First-principles data

| Formula | Space group | Method | Largest shear thickness coupling k2 [%] | Largest clamped film e31f [C/m²] | Largest harvesting figure [GPa] |
|---|---|---|---|---|---|
| LSAO | No. 107 | r2SCAN | 4.2 | 0.90 | 4.6 |
| germanium monoselenide | No. 160 | r2SCAN | 39.7 | 2.92 | 18.5 |
| Sn2IF3 | No. 20 | r2SCAN | 0.2 | 0.13 | 0.05 |
| Al3AsTe3 | No. 8 | r2SCAN+rVV10 and r2SCAN | 0.7 | 0.13 | 0.19 |
| Al10Ge2O19 | Cmc21 | r2SCAN | 0.4 | 0.25 | 0.99 |
| BaCuFeF7 | No. 9 | r2SCAN+U and HSE06 | 1.8 | 0.26 | 0.75 |
| Li2In2SiS6 | Cc | r2SCAN | 3.0 | 0.24 | 0.78 |
| MgAl4S7 | No. 31 | r2SCAN | 8.3 | 0.38 | 1.9 |
| CaAg2SiSe4 | No. 23 | r2SCAN+rVV10 and r2SCAN | 16.4 | 0.76 | 4.0 |
| Hf3GeO8 | No. 121 | r2SCAN | 66.0 | 6.23 | 105 |
| Ga7AlAs8 | No. 216 | r2SCAN | 0.7 | 0.22 | 0.4 |
| La3Si2O7Cl3 | No. 4 | r2SCAN | 2.3 | 0.30 | 0.74 |
| KYGeS4 | No. 4 | r2SCAN+rVV10 and r2SCAN | 1.0 | 0.17 | 0.36 |
| Pb4TiO6 | Cc | r2SCAN | 7.3 | 0.63 | 1.6 |
| BaP | P-62m | r2SCAN+rVV10 and r2SCAN | 0.8 | 0.17 | 0.28 |
| Ag2CdSnSeS3 | No. 8 | r2SCAN+rVV10 and r2SCAN | 6.4 | 0.41 | 1.8 |